First-principles data

ZnIn2SnO6 in R-3, rhombohedral was studied in DFT-r2SCAN, where its formation energy from the elements equals -1.71 eV/atom. Within DFT-HSE06, SrMgO2 in P4/nmm is found to have a formation energy from the elements of -2.72 eV/atom. Within vdW-DF-C09, Cu2GeSSe2 in Cmc21, orthorhombic (-1.2% biaxial strain in the (010) plane) is found to have a mean atomic volume of 20.6 A^3/atom. Within DFT-PBEsol, CdIn4P4Se in R3m (remark: without LO-TO splitting) is found to have a highest phonon wavenumber at q = 0 (without LO–TO splitting) of 323 cm^-1. Within DFT-PBEsol, AgCuZn2 in I4/mmm is found to have a DOS near EF (about ±0.2 eV) of 0.252 states/eV per atom, a mean Fermi speed of 13.44 10⁵ m/s, a GH of 30.75 GPa, an E_Hill of 85.20 GPa, a C11 of 146.2 GPa and a C12 of 104.0 GPa. Within PET-OMat-S (machine-learned potential), In4NAs3 in R3m (-2.4% biaxial strain in the (0001) plane) (remark: without LO-TO splitting) is found to have a highest phonon wavenumber at q = 0 (without LO–TO splitting) of 466 cm^-1. WAu in Cmme, orthorhombic was studied in DFT-PBEsol (remark: without LO-TO splitting), where its highest phonon wavenumber at q = 0 (without LO–TO splitting) equals 187 cm^-1. KSrCO3F in P-6m2, hexagonal (-1% biaxial strain in the (0001) plane) was studied in AM05, where its strain energy equals 1.477 meV per atom and its ⟨σ∥⟩ (tension positive) equals -1.170 GPa.